DFT results

r²SCAN gives Ti at the Hf position paired with La at the Hf position (TiHf–LaHf) in monoclinic ordered Hf0.5Zr0.5O2 in Pc (ordered alloy phase) (remark: the host may rearrange around La_Hf–Ti_Hf(+1); the host may rearrange around La_Hf–Ti_Hf(+2)) a trap level Et − Ev (2+/+) of -0.44 eV.
HSE06 predicts that N at the S position (NS) in orthorhombic thorium sulfide Th2S5 in Pbcn (crystallographic site 8d, x/a = 0.1, y/b = 0.4, z/c = 0.15) has a trap level Et − Ev (3+/+) of 0.25 eV, a trap depth Ec − Et (3+/+) of 2.49 eV, a trap level Et − Ev (+/0) of 0.26 eV, a trap depth Ec − Et (+/0) of 2.47 eV, a trap level Et − Ev (0/-) of 0.74 eV and a trap depth Ec − Et (0/-) of 2.00 eV.
r2SCAN with HSE06 band edges predicts that Te on the Zn site (TeZn) in monoclinic ordered ZnTe0.5S0.5 in Cm (site at 0.23 0 0.75, multiplicity 2, Wyckoff letter a) has a trap level Et − Ev (2+/+) of 0.07 eV, a trap depth Ec − Et (2+/+) of 2.03 eV, a trap level Et − Ev (+/0) of 0.74 eV, a trap depth Ec − Et (+/0) of 1.36 eV, a trap level Et − Ev (0/-) of 1.21 eV and a trap depth Ec − Et (0/-) of 0.89 eV.
HSE06 gives Mg at the Ga position paired with Cl at the O position (MgGa–ClO) in monoclinic Ga2O3 a trap level Et − Ev (+/0) of 0.48 eV and a trap depth Ec − Et (+/0) of 3.70 eV.
r2SCAN+rVV10 with HSE06 band edges predicts that O at the As position (OAs) in tetragonal ordered HgGe0.5Si0.5As2 in I-4 has a trap level Et − Ev (+/0) of 0.09 eV and a trap depth Ec − Et (+/0) of 0.00 eV.
DD-RSH-CAM predicts that Zr at the Y position (ZrY) in rhombohedral yttrium scandium oxide Y3ScO6 in R-3 has a trap level Et − Ev (+/0) of 6.60 eV, a trap depth Ec − Et (+/0) of 0.94 eV, a trap level Et − Ev (0/-) of 6.70 eV, a trap depth Ec − Et (0/-) of 0.84 eV, a trap level Et − Ev (-/2-) of 6.96 eV and a trap depth Ec − Et (-/2-) of 0.59 eV.
r2SCAN+rVV10 with HSE06 band edges gives Ni at the Au position (NiAu) in orthorhombic Au2O7Se2 in Pba2 a trap level Et − Ev (0/-) of 1.91 eV and a trap depth Ec − Et (0/-) of 1.09 eV.
HSE06 predicts that Pr on the Ag site in AgInGeTe4 in I-4, no. 82 (remark: further charges may be stable; 4f levels left out) has a trap level Et − Ev (2+/+) of 0.84 eV and a trap depth Ec − Et (2+/+) of 0.50 eV.
DD-RSH-CAM gives N vacancy in ScWN3 in P21/m (site 2e at 0.78 0.25 0.76) (remark: further charges may be stable) a trap level Et − Ev (3+/2+) of 1.87 eV, a trap depth Ec − Et (3+/2+) of 1.03 eV, a trap level Et − Ev (2+/+) of 2.07 eV and a trap depth Ec − Et (2+/+) of 0.84 eV.
HSE06 predicts that a vacant In site (VIn) in monoclinic InRb6P3S14 in C2/c has a trap level Et − Ev (+/0) of 0.54 eV, a trap depth Ec − Et (+/0) of 2.52 eV, a trap level Et − Ev (0/-) of 0.81 eV and a trap depth Ec − Et (0/-) of 2.25 eV.
r2SCAN with HSE06 band edges predicts that S vacancy in SrCuScS3 in Cmcm (site 8f at 0 0.37 0.56) (remark: further charges may be stable) has a trap level Et − Ev (2+/+) of 1.05 eV, a trap depth Ec − Et (2+/+) of 0.83 eV, a trap level Et − Ev (+/0) of 1.24 eV and a trap depth Ec − Et (+/0) of 0.65 eV.
r²SCAN gives a vacant Ti site paired with Nb at the Ti position (VTi–NbTi) in anatase TiO2 (remark: the host may rearrange around Nb_Ti–v_Ti(+2); the host may rearrange around Nb_Ti–v_Ti(+1)) a trap level Et − Ev (2+/+) of 0.20 eV.
DD-RSH-CAM gives interstitial H in LiNbO3-type ZnGeO3 in R3c a trap level Et − Ev (+/0) of 4.95 eV and a trap depth Ec − Et (+/0) of 0.01 eV.
HSE06 gives interstitial F paired with substitutional Au (F_{i}–Au_{Si}) in diamond cubic Si a trap level Et − Ev (2+/+) of 0.15 eV, a trap depth Ec − Et (2+/+) of 1.00 eV, a trap level Et − Ev (+/0) of 0.39 eV, a trap depth Ec − Et (+/0) of 0.75 eV, a trap level Et − Ev (0/-) of 0.90 eV and a trap depth Ec − Et (0/-) of 0.24 eV.
HSE06 predicts that interstitial H (H_{i}) in tetragonal sodium lithium copper bromide NaLi2CuBr4 in I-42m has a trap level Et − Ev (+/0) of 1.13 eV, a trap depth Ec − Et (+/0) of 2.90 eV, a trap level Et − Ev (0/-) of 1.76 eV and a trap depth Ec − Et (0/-) of 2.27 eV.
DD-RSH-CAM predicts that a vacant As site (VAs) in tetragonal ordered CdGe0.5Si0.5As2 in I-4 (remark: further charges may be stable) has a trap level Et − Ev (+/-) of 0.42 eV and a trap depth Ec − Et (+/-) of 0.68 eV.